{"compound": "CdSnO2", "space_group": "P4mm, #99", "method": "rVV10", "E_form [eV/atom]": -1.14}
{"compound": "CdMg3S3Te", "space_group": "P3m1, #156", "system": "+1% (0001) biaxial strain", "method": "r2SCAN meta-GGA", "average electron effective mass [m0]": 0.24}